H/Si(100)-(2×1) with H-Si-Si-H dimers, etch step (*Si)2(*SiH)Si• + IF5(g) → (*Si)2(*SiH)SiF + IF4(g) (the dangling bond taking F from IF5), 1.18 nm² cell by r2SCAN+rVV10 (remark: its k-points omit Γ, so the gap may be too wide) => highest occupied level of the slab (before the step, relative to vacuum) -5.10 eV, lowest unoccupied level of the slab (before the step, relative to vacuum) -3.97 eV
a-SiO2 with F at an areal density of 4.1 × 10¹⁴ cm⁻², etch step (*O)2SiF2 + CF3(g) → (*O)SiF2• + *OCF3 (CF3• breaking the Si-O back bond, from the O side), at a site with one Si that starts bonded to F at 1.56, F at 1.58, O at 1.60 and O at 1.61 Å, whose 1.61 Å bond breaks, 1.45 nm² cell by r2SCAN+rVV10 (remark: one edge is a state of the slab's back; one patch of a glass that a learned potential made; one site of one small amorphous model; the surface is metastable, as it has a lower form) => highest occupied level of the slab (before the step, relative to vacuum) -8.84 eV, lowest unoccupied level of the slab (before the step, relative to vacuum) -2.35 eV